r²SCAN gives monoclinic HfO₂ (P21/c) with uncompensated O vacancies on 1.56% of O sites (Hf₃₂O₆₃ cell at its equilibrium lattice parameters) (remark: not checked against measurements) a short lattice constant of the pseudocubic cell of 5.112 angstrom, a middle pseudocubic lattice parameter of 5.182 angstrom and a length of the longest pseudocubic cell edge of 5.288 angstrom. r2SCAN+rVV10 predicts that monoclinic (P21/c) Hf0.5Zr0.5O2 with Al on 6.25% of the cation sites and compensating vacancies on 1.56% of the O sites (clamped to the polar phase's (111) plane at -1% biaxial strain, in its own lowest orientation, one quasi-random Hf15Zr15Al2O63 cell) (remark: not checked against measurements; the monoclinic phase is strongly distorted) has a short lattice constant of the pseudocubic cell of 5.048 angstrom, a middle pseudocubic lattice parameter of 5.127 angstrom and a length of the longest pseudocubic cell edge of 5.330 angstrom. LDA gives antipolar Pbca ZrO₂ co-doped with 12.5% Gd and 6.25% Ti on the cation sublattice and charge-compensated by 3.12% vacancies on the O sublattice (fully relaxed Zr₂₆Gd₄Ti₂O₆₂ supercell, one special quasi-random structure) (remark: not checked against measurements) a short lattice constant of the pseudocubic cell of 5.030 angstrom, a middle pseudocubic lattice parameter of 5.080 angstrom and a length of the longest pseudocubic cell edge of 5.215 angstrom. GGA-PBEsol predicts that monoclinic (P21/c) HfO2 with Ti on 18.8% of the cation sites (stress-free, one quasi-random Hf26Ti6O64 cell) (remark: not checked against measurements) has a short lattice constant of the pseudocubic cell of 5.044 angstrom, a middle pseudocubic lattice parameter of 5.124 angstrom and a length of the longest pseudocubic cell edge of 5.241 angstrom.